Computed values

CuZn2Ta2N5 (Cmc2_1) / derived from HSE06, and from the study of doping limits (r2SCAN, against HSE06's band edges) / width of the Fermi-level window between the doping limits 0.14 eV
Li2GeI2Br2 (R-3m) / derived from HSE06+D3, and from the study of doping limits (r2SCAN+rVV10, against HSE06's band edges) / width of the Fermi-level window between the doping limits 1.00 eV
Cs13LiMgGe16 (P2_1/c) / derived from HSE06, and from the study of doping limits (r2SCAN, against HSE06's band edges) / width of the Fermi-level window between the doping limits 0.30 eV
Mg30HgZnSe31 (Cm) / derived from HSE06, and from the study of doping limits (r2SCAN+rVV10, against HSE06's band edges) / width of the Fermi-level window between the doping limits 0.42 eV
CsGaSb4Si2Se12 (P-42c) / derived from HSE06, and from the study of doping limits (r2SCAN+rVV10, against HSE06's band edges) / width of the Fermi-level window between the doping limits 0.67 eV
MgAl6SiAs8 (P-42_1m) / derived from HSE06, and from the study of doping limits (r2SCAN, against HSE06's band edges) / width of the Fermi-level window between the doping limits 0.56 eV
Mg10Sb2Te7 (Imm2) / derived from HSE06, and from the study of doping limits (r2SCAN+rVV10, against HSE06's band edges) / width of the Fermi-level window between the doping limits 1.00 eV
LiMg14InSeS15 (P2/m) / derived from HSE06, and from the study of doping limits (r2SCAN, against HSE06's band edges) / width of the Fermi-level window between the doping limits 0.64 eV
Ga3AsS3 (Pc) / derived from HSE06, and from the study of doping limits (r2SCAN+rVV10, against HSE06's band edges) / width of the Fermi-level window between the doping limits 1.39 eV
Li6ZnGeSi2Te2Se8 (C2) / derived from HSE06, and from the study of doping limits (r2SCAN+rVV10, against HSE06's band edges) / width of the Fermi-level window between the doping limits 0.66 eV
In2AlP3 (I-4m2) / derived from HSE06, and from the study of doping limits (r2SCAN, against HSE06's band edges) / width of the Fermi-level window between the doping limits 2.62 eV
tritin tetroxide (P2_1/c) / derived from HSE06, and from the study of doping limits (r2SCAN+rVV10, against HSE06's band edges) / width of the Fermi-level window between the doping limits 2.68 eV